First-principles data

formula; symmetry; case; theory; remark; residual resistivity [μΩ cm]; residual resistivity per defect concentration [μΩ cm per % of sites]
NiSi; Pnma, No. 62; randomly distributed substitutional Zr on Si sites, 12% of Si sites, equivalent to 6.2 per 100 total lattice sites, no thermal vibrations, isotropic average; PBEsol + Kubo-Greenwood; "many defects may have changed form on relaxing; a cell changed shape, which a film might not allow"; 163; 26
Ir; Fm-3m, No. 225; randomly distributed substitutional I on Ir sites, concentration of 2.9 per 100 host sites, no thermal vibrations, isotropic average; LDA + Kubo-Greenwood on PBEsol geometries; -; 15.6; 5.4